Calculated properties

* Ba1 F6 Ge1 in R-3m, substitutional O impurity at the F site (OF): HSE06 hybrid DFT transition level above valence band (+2/+1) 0.58 eV, transition level below conduction band (+2/+1) 7.99 eV, transition level above valence band (+1/0) 1.56 eV, transition level below conduction band (+1/0) 7.01 eV, transition level above valence band (0/-1) 4.30 eV, transition level below conduction band (0/-1) 4.26 eV